bare buckled-dimer Si(100)-p(2×2) + F (13.5 nm⁻²), recoil ejection of F from the surface, topmost F, bonded to 1 surface Si atom, initial velocity along the outward normal, 1.18 nm² supercell, T = 0 K | r2SCAN molecular dynamics (remark: not checked against measurements) | estimated residual outward kinetic energy of F after escape, for a recoil energy of 7.563 eV: 0.21 eV | estimated residual outward kinetic energy of F after escape, for a recoil energy of 8.364 eV: 1.29 eV
rearranged form of amorphous SiO2 with OH, then modified (added HF: 0.7 per nm²), recoil ejection of F from the surface, PKA: F with 1 F–Si bond to the surface, depth from topmost atom: 1.47 Å, direction: outward normal, cell: 1.45 nm², temperature: 0 K | r2SCAN molecular dynamics (remark: not checked against measurements; a learned potential made the glass) | estimated residual outward kinetic energy of F after escape, for a recoil energy of 9.178 eV: 0.65 eV | estimated residual outward kinetic energy of F after escape, for a recoil energy of 10.23 eV: 2.13 eV
initially clean Cu(111) surface with F at a coverage of 4.6 × 10¹⁴ cm⁻², recoil ejection of F from the surface, F recoil perpendicular to and away from the surface, outermost site, 3 F–Cu surface bonds, cell area 0.66 nm², 0 K | r2SCAN molecular dynamics (remark: not checked against measurements; the fragment may still share charge with the slab where its flight was stopped) | estimated residual outward kinetic energy of F after escape, for a recoil energy of 4.279 eV: 0.12 eV
initially clean TiN(100) with 2.8 F atoms added per nm², recoil ejection of F from the surface, topmost F, bonded to 1 surface Ti atom, initial velocity along the outward normal, 0.71 nm² supercell, T = 0 K | r2SCAN molecular dynamics (remark: not checked against measurements) | estimated residual outward kinetic energy of F after escape, for a recoil energy of 8.851 eV: 2.62 eV
initially clean W(110) surface with F at a coverage of 7.1 × 10¹⁴ cm⁻², recoil ejection of F from the surface, F recoil perpendicular to and away from the surface, outermost site, 2 F–W surface bonds, cell area 0.85 nm², 0 K | r2SCAN molecular dynamics (remark: not checked against measurements) | estimated residual outward kinetic energy of F after escape, for a recoil energy of 5.525 eV: 0.18 eV | estimated residual outward kinetic energy of F after escape, for a recoil energy of 7.684 eV: 2.35 eV
fluorinated monoclinic ZrO2(001), with 7.5 bridging F per nm², recoil ejection of F from the surface, F recoil perpendicular to and away from the surface, outermost site, 2 F–Zr surface bonds, cell area 1.07 nm², 0 K | r2SCAN molecular dynamics (remark: not checked against measurements; the fragment may still share charge with the slab where its flight was stopped) | estimated residual outward kinetic energy of F after escape, for a recoil energy of 8.43 eV: 0.47 eV
fluorinated MgO(111), with 13.1 bridging F per nm², recoil ejection of F from the surface, F recoil perpendicular to and away from the surface, outermost site, 3 F–Mg surface bonds, cell area 0.91 nm², 0 K | r2SCAN molecular dynamics (remark: not checked against measurements) | estimated residual outward kinetic energy of F after escape, for a recoil energy of 9.681 eV: 0.63 eV | estimated residual outward kinetic energy of F after escape, for a recoil energy of 11.49 eV: 2.47 eV
Si0.5Ge0.5(100)(2×1) with one H at each end of every dimer, after taking up 0.8 × 10¹⁴ HF/cm², recoil ejection of F from the surface, PKA: F with 1 F–Si bond to the surface, depth from topmost atom: 0.76 Å, direction: outward normal, cell: 1.22 nm², temperature: 0 K | r2SCAN molecular dynamics (remark: not checked against measurements) | estimated residual outward kinetic energy of F after escape, for a recoil energy of 8.212 eV: 0.14 eV | estimated residual outward kinetic energy of F after escape, for a recoil energy of 8.664 eV: 0.74 eV